{"compound": "Sc2InB2N5", "space_group": "P-1", "method": "PBEsol", "E_f [eV per atom]": -0.9}
{"compound": "tetragonal CoNiAs", "space_group": "P4/nmm, #129", "method": "PBEsol", "E_f [eV per atom]": -0.3}
{"compound": "cubic perovskite BaFeO3", "system": "under uniaxial strain of -2.4% in the [111] direction", "method": "r²SCAN+SOC", "density of states within about 0.2 eV of the Fermi energy [states/eV per atom]": 0.143, "maximum site-projected spin moment [μ_B]": 3.437, "maximum magnitude of the site-projected orbital moment [μ_B]": 0.014}
{"compound": "LaAgF4", "space_group": "P4/mmm", "method": "r2SCAN", "min. optical phonon freq. at Γ (imag. as negative) [cm^-1]": 79.97}
{"compound": "trigonal ZrPt3Se6Te2", "space_group": "P3m1, #156", "method": "rev-vdW-DF2", "E_f [eV per atom]": -0.6}
{"compound": "orthorhombic Hf3TiPt6", "space_group": "Amm2, #38", "system": "+1% (001) biaxial strain", "method": "WC", "density of states within about 0.2 eV of the Fermi energy [states/eV per atom]": 0.507}
{"compound": "tetragonal SnGe3SSe3", "space_group": "I4mm, #107", "method": "TM", "strong-absorption onset (α = 10 μm⁻¹) [eV]": 0.833, "optical reflectivity at a wavelength of 589 nm [%]": 62.16, "RI at 589 nm": 4.965, "optical extinction coefficient at a wavelength of 589 nm": 4.111, "RI at 193 nm": 1.075, "optical extinction coefficient at a wavelength of 193 nm": 2.127}
{"compound": "orthorhombic C2Cl4N3P", "space_group": "Cmcm, #63", "system": "at a pressure of 1 GPa", "method": "r²SCAN+D4", "remark": "doubtful", "average electron effective mass [m0]": 3.51}
{"compound": "C", "space_group": "C2/m", "system": "-0.5% uniaxial strain along [100]", "method": "HSE06", "average electron effective mass [m0]": 0.42, "experiment": "unstrained C (diamond, Fd-3m): electron mass 0.386 m_e (single crystal, conductivity, time-resolved cyclotron resonance)"}
{"compound": "tetragonal Hf4Pd", "space_group": "I4/mmm, #139", "method": "PBEsol", "calculated energy band gap [eV]": 0.0}
{"compound": "rhombohedral BiInCl6", "space_group": "R-3, #148", "method": "PBEsol", "average volume per atom [Å3/atom]": 26}
{"compound": "monoclinic HfSn3S6Se2", "space_group": "C2, #5", "method": "SevenNet-l3i5 (machine-learned potential)", "E_f [eV per atom]": -0.6}